First-principles data

When dissociative ionization of gaseous TeS2 into TeS + S⁺ + 2 e⁻ by electron impact is calculated with r²SCAN-D4//ωB97X-D3(BJ) (remark: not checked against measurements), the 0 K thermochemical threshold energy is 13.04 eV. We ran r²SCAN-D4//ωB97X-D3(BJ) on the gas-phase ion-pair formation e⁻ + AlCl2(NHMe) → AlCl(NHMe)⁺ + Cl⁻ + e⁻ (remark: not checked against measurements) and found that its 0 K thermochemical threshold energy is 8.76 eV. When the gas-phase dissociative ionization e⁻ + SiCpH → SiCp⁺ + H + 2 e⁻ is calculated with r²SCAN-D4//ωB97X-D3(BJ) (remark: not checked against measurements), the 0 K thermochemical threshold energy is 8.07 eV. When the gas-phase DEA reaction MoO2Cl2 + e⁻ → MoO2Cl + Cl⁻ is calculated with r²SCAN-D4//ωB97X-D3(BJ) (remark: not checked against measurements), the 0 K thermochemical threshold energy is 0.81 eV. We ran r²SCAN-D4//ωB97X-D3(BJ) on the gas-phase dissociative ionization e⁻ + Ti(NMe2)2(OH) → Ti(NMe2)(OH) + NMe2⁺ + 2 e⁻ (remark: not checked against measurements; a ground state's spin is unsure; the ion is taken intact, though it has a lower isomer) and found that its 0 K thermochemical threshold energy is 12.07 eV. We ran r²SCAN-D4//ωB97X-D3(BJ) on the gas-phase dissociative electron attachment e⁻ + Ti(MeCp)I3 → TiI3 + MeCp⁻ (remark: not checked against measurements) and found that its 0 K thermochemical threshold energy is 1.79 eV. We ran r²SCAN-D4//ωB97X-D3(BJ) on the gas-phase dissociative ionization e⁻ + GeH2(NMe2)2 → GeH(NMe2)2 + H⁺ + 2 e⁻ (remark: not checked against measurements) and found that its 0 K thermochemical threshold energy is 16.80 eV. When the gas-phase dissociative electron attachment e⁻ + BMe(OH) → BMe + OH⁻ is calculated with r²SCAN-D4//ωB97X-D3(BJ) (remark: not checked against measurements), the 0 K thermochemical threshold energy is 3.86 eV. When the gas-phase ion-pair formation e⁻ + Mg(OH)(OEt) → Mg(OH)⁻ + OEt⁺ (rearranged) + e⁻ is calculated with CCSD(T)//ωB97X-D3(BJ) (remark: not checked against measurements), the 0 K thermochemical threshold energy is 9.31 eV. We ran r²SCAN-D4//ωB97X-D3(BJ) on the gas-phase dissociative ionization e⁻ + Se(SiMe3)F → Se(SiMe3) + F⁺ + 2 e⁻ (remark: not checked against measurements) and found that its 0 K thermochemical threshold energy is 20.83 eV. When the gas-phase dissociative ionization e⁻ + Ta(tBu)F4 → TaF4 + tBu⁺ + 2 e⁻ is calculated with r²SCAN-D4//ωB97X-D3(BJ) (remark: not checked against measurements), the 0 K thermochemical threshold energy is 9.25 eV. We ran CCSD(T)//ωB97X-D3(BJ) on the gas-phase dissociative electron attachment e⁻ + GaHEt → GaH⁻ + C2H5 (remark: not checked against measurements) and found that its 0 K thermochemical threshold energy is 1.13 eV.